Sr6AuN (space group #12) by r2SCAN meta-GGA → formation energy from the elements -0.43 eV atom⁻¹
NbMoRuPt (space group Pmmm) by r2SCAN meta-GGA → bulk resistivity at room temperature 11.7 μΩ-cm
BeZnGe2As4 (space group #82), +0.5% uniaxial strain along [110] by WC → strain energy E_s 0.183 meV/atom, uniaxial stress σ (positive in tension) 0.585 GPa
NbVC (space group I-42d) by PET-MAD-S 1.6 (machine-learned potential) → min. optical phonon freq. at Γ (imag. as negative) 95.31 cm^-1
Sr2IrPtCN (space group #22) by MACE-MPA-0 (machine-learned potential) (remark: doubtful: the cell and its end members may not have kept one structure) → energy of mixing ΔE_mix (reference states: Sr2IrPtN2 and Sr2IrPtC2, both in space group Pmmm) -44.24 meV/atom
LiI (space group P-3m1), +1% uniaxial strain along [1-100] by HSE06+BSE → refractive index at 589 nm including excitonic effects 2.041 [measured: unstrained LiI (Fm-3m): refractive index = 1.955 (at 589 nm, 298 K)]
Cs2TeBr4I2 (space group #12) by SCAN (remark: doubtful: it includes the strain energy of another functional's geometry) → formation energy from the elements -1.29 eV atom⁻¹
Mn4Zn3GaGe4 (space group Amm2) by PET-OMat-S (machine-learned potential) → formation energy from the elements -0.09 eV atom⁻¹
ZrTiAs (space group #139), at 15 GPa by MACE-MPA-0 (machine-learned potential) → min. optical phonon freq. at Γ (imag. as negative) 132.1 cm^-1
Y6Sb3Te2Se (space group C2/m) by TM → D(E) averaged from about 0.4 eV below to about 0.4 eV above E_F 0.383 states/eV per atom
MnAlGe (manganese aluminum germanide) (space group #62) by r2SCAN meta-GGA → min. optical phonon freq. at Γ (imag. as negative) 125.7 cm^-1
ZrHgSe2 (space group #160) by r2SCAN meta-GGA → mean atomic volume 28.9 Å³ per atom